Simulation summary

Q: What does r2SCAN with a full core hole give for an O atom (neighbours Zn at 1.94 Å (which has 4 O), Zn at 2.03 Å (4 O), Zn at 2.11 Å (4 O), In at 2.13 Å (6 O); 3.46 Å from the defect) at an O vacancy (charge +2; the missing O was bonded to 2 In and 2 Zn; nearest metals Zn at 2.1 Å, In at 2.2 Å, In at 2.3 Å, Zn at 2.5 Å and Ga at 2.7 Å) in amorphous InGaZnO4 (cooled at 3 K/ps) (1 eV broadening, energy scale calibrated to ZnO's measured peak) (remark: not checked against measurements; a learned potential made the glass; includes a lasting rearrangement of the glass)?
A: The O K-edge absorption cross section at the 1st of 3 peaks is 1.11 Mb, the O K-edge absorption cross section at the 2nd of 3 peaks is 0.86 Mb and the absolute height of the 3rd of 3 oxygen K-edge absorption peaks is 0.42 Mb.

Q: What does LAK with a full core hole on r2SCAN geometries give for an O atom (neighbours Ga at 1.87 Å (which has 4 O), Zn at 1.95 Å (5 O), Zn at 2.12 Å (4 O), Zn at 2.15 Å (4 O)) in amorphous oxide with a metal composition of In:Ga:Zn = 1:3:2 (defect-free, melt-quenched sample 6, broadened by 1 eV, energy scale aligned to the experimental peak of ZnO) (remark: not checked against measurements; a learned potential made the glass)?
A: The O K-edge absorption cross section at the 1st of 2 peaks is 1.45 Mb and the O K-edge absorption cross section at the 2nd of 2 peaks is 0.49 Mb.